Compound & Space group & Case & experiment & Functional & Remark & Result \\
\hline
ZrSi$_{7}$C$_{8}$ & R3m & - & - & PBE & - & ρ 3.563 g/cc; nearest-neighbor distance averaged over all atoms 1.916 Å; a 3.142 Å; lattice constant c 62.77 Å; average of the 4 shortest interatomic distances from the Zr site 2.132 Å \\
NbHf$_{3}$O$_{8}$ & Cmmm & - & - & r2SCAN & - & ρ 9.921 g/cc; nearest-neighbor distance averaged over all atoms 2.169 Å; a 7.114 Å; b lattice parameter 10.03 Å; lattice constant c 3.548 Å; average of the 8 shortest interatomic distances from the Nb site 2.166 Å \\
InAgPdTi & F$\bar{4}$3m & - & - & PBEsol & - & ρ 9.394 g/cc; nearest-neighbor distance averaged over all atoms 2.787 Å; a 6.436 Å; average of the 8 shortest interatomic distances from the In site 2.787 Å \\
Mg$_{3}$SeTe$_{2}$ & P$\bar{6}$m2 & - & - & PBEsol & - & ρ 4.635 g/cc; nearest-neighbor distance averaged over all atoms 2.871 Å; a 4.030 Å; lattice constant c 10.37 Å; Mg-site bond distance averaged over the first neighbor shell 2.924 Å \\
Nb$_{2}$MoZr$_{2}$N$_{5}$ & R3m & - & - & PBEsol & - & ρ 8.177 g/cc; nearest-neighbor distance averaged over all atoms 2.200 Å; a 3.144 Å; lattice constant c 38.01 Å; average of the 6 shortest interatomic distances from the Mo site 2.180 Å \\
Na$_{6}$SiTe & Pmmm & - & - & PBEsol & - & ρ 1.641 g/cc; nearest-neighbor distance averaged over all atoms 2.902 Å; a 5.407 Å; b lattice parameter 5.864 Å; lattice constant c 9.373 Å; average of the 8 shortest interatomic distances from the Si site 2.989 Å \\
moissanite-6H (SiC) & - & initial structure: P63mc & density 3.21 g/cm³ (6H), a = 3.073, c = 15.118 Å (hexagonal) & PBEsol & - & ρ 3.204 g/cc; nearest-neighbor distance averaged over all atoms 1.889 Å; a 3.084 Å; lattice constant c 15.13 Å; shortest distance between silicon and a neighbouring atom 1.888 Å \\
Zr3Hf3N8 & R-3m & - & - & PBEsol & - & ρ 8.283 g/cc; nearest-neighbor distance averaged over all atoms 2.113 Å; a 6.387 Å; lattice constant c 15.69 Å; average of the 6 shortest interatomic distances from the Hf site 2.188 Å \\
GaAlBa & P$\bar{6}$m2 & - & - & r2SCAN & - & ρ 4.321 g/cc; nearest-neighbor distance averaged over all atoms 2.940 Å; a 4.463 Å; lattice constant c 5.213 Å; average of the 3 shortest interatomic distances from the Ga site 2.577 Å \\
Al$_{2}$SbP & Ima2 & - & - & PBEsol & - & ρ 3.488 g/cc; nearest-neighbor distance averaged over all atoms 2.455 Å; a 8.218 Å; b lattice parameter 8.238 Å; lattice constant c 11.63 Å \\
W$_{2}$NbTa & C2/m & 67% unlike-species pairs, C2/m ordering & - & PBEsol & - & ρ 16.15 g/cc; nearest-neighbor distance averaged over all atoms 2.752 Å; a 5.563 Å; b lattice parameter 9.076 Å; lattice constant c 5.541 Å; lattice parameter β (conventional cell) 109.4 ° \\
Ga$_{2}$CdS$_{2}$Se$_{2}$ & C2 & - & - & PBEsol & - & ρ 4.748 g/cc; nearest-neighbor distance averaged over all atoms 2.361 Å; a 7.856 Å; b lattice parameter 10.46 Å; lattice constant c 5.572 Å; lattice parameter β (conventional cell) 133.6 ° \\
Ta$_{2}$WHfSi$_{4}$ & Pm & - & - & PBEsol & - & ρ 11.40 g/cc; nearest-neighbor distance averaged over all atoms 2.537 Å; a 4.941 Å; b lattice parameter 3.962 Å; lattice constant c 6.224 Å; lattice parameter β (conventional cell) 91.44 ° \\
L12 GaFe$_{3}$ & - & ε$_{biax}$ = -1.5% in the (001) plane & - & PBEsol & - & ρ 8.383 g/cc; nearest-neighbor distance averaged over all atoms 2.520 Å; minimum first-shell coordination distance d$_{min}$ of Ga 2.520 Å; longest Ga–X distance (X = first-shell neighbor) 2.569 Å; strain perpendicular to the (001) plane 2.280 % \\
CoTi & Pm$\bar{3}$m & ε$_{biax}$ = -4.5% in the (001) plane & - & PBEsol & doubtful & ρ 7.182 g/cc; nearest-neighbor distance averaged over all atoms 2.529 Å; minimum first-shell coordination distance d$_{min}$ of Ti 2.529 Å; longest Ti–X distance (X = first-shell neighbor) 2.529 Å; strain perpendicular to the (001) plane 6.892 % \\
BiTlRb$_{2}$Cl$_{6}$ & Fm$\bar{3}$m & - & - & PBEsol & - & ρ 3.700 g/cc; nearest-neighbor distance averaged over all atoms 2.972 Å; a 11.27 Å; average of the 12 shortest interatomic distances from the Rb site 3.986 Å \\